First-principles data

| Crystal | Symmetry | System | Method | Remark | Result |
|---|---|---|---|---|---|
| hafnium digermanide | C2/c | Ta_{Hf}, 1 in 10 | r2SCAN | - | D(E) averaged from about 0.4 eV below to about 0.4 eV above EF 0.317 states/eV per atom |
| InAl5As5Sb | Cm | neutral In_{i}, 36-atom cell, from the pure elements | PET-OMat-S (machine-learned potential) | - | defect formation energy 2.34 eV |
| HfZrSe2Te2 | Pm | neutral V_{Te} (site 1 of 4), 24-atom cell | r2SCAN | - | D(E) averaged from about 0.4 eV below to about 0.4 eV above EF 0.343 states/eV per atom |
| MgYCuP2 | P3m1 | (11-20) surface plane, 8.0 Å film | WC | - | electron affinity 2.99 eV |
| FeAl2 | Fddd | Rh_{Fe}, 1 in 16 | HSE06 | doubtful: it includes the strain energy of another functional's geometry | substitution energy E_sub -12.14 eV |
| MgHfFe4 | F-43m | - | TM | - | D(E) averaged from about 0.4 eV below to about 0.4 eV above EF 0.831 states/eV per atom; spin polarization near EF -6.50 %; maximum spin magnetic moment on a single atom 1.682 Bohr magnetons |
| In4Al2NP5 | Pm | Cd_{Al} (site 2 of 2), 1 in 4 | r2SCAN | - | lattice parameter a 6.899 angstrom; lattice parameter b 3.966 angstrom; lattice parameter c 9.818 angstrom; mean dopant-site bond length (CN = 4) 2.522 angstrom; per-atom volume change ΔV/V0 1.516 % |
| Hf2Ta3Nb3C8 | C2/m | Zr_{Hf}, 1 in 4 | r2SCAN | - | substitution energy E_sub 0.17 eV |
| Ga3TeSeS | - | two-dimensional (2D) nanosheet | PBEsol | doubtful | ionisation energy 5.16 eV |
| cadmium metaniobate | C2/m | - | MACE-MPA-0 (machine-learned potential) | - | G_Hill 41.04 GPa; Hill-averaged Young's modulus 108.2 GPa; maximum zone-centre vibrational frequency of the computational cell 819.7 cm-1; Poisson's ratio (Hill) 0.318; longitudinal sound velocity vl (polycrystalline) 5.436 km/s; transverse elastic wave velocity in the polycrystal 2.810 km/s |
| Y2SSe2 | Immm | - | PBEsol | - | εs 17.1 |
| Ir2Ni | Pnma | neutral V_{Ni}, 24-atom cell | HSE06 | - | D(E) averaged from about 0.4 eV below to about 0.4 eV above EF 0.896 states/eV per atom |